Simulation summary

[PyBaMM] lithiophilite (LiMnPO₄), cutoff: 4.4, rate: 1, voltage: 4.36, barrier: 0.35: energy delivered per kg of cathode in the simulated cell = 603 Wh/kg, charge delivered per g of cathode in the simulated cell = 139 mAh/g, mean voltage on discharge in the simulated cell = 4.33 V
[PyBaMM] LiFePO₄ (space group Pnma), cutoff: 4.4, rate: 1, voltage: 2.89, barrier: 0.29: energy delivered per kg of cathode in the simulated cell = 484 Wh/kg, charge delivered per g of cathode in the simulated cell = 169 mAh/g, mean voltage on discharge in the simulated cell = 2.87 V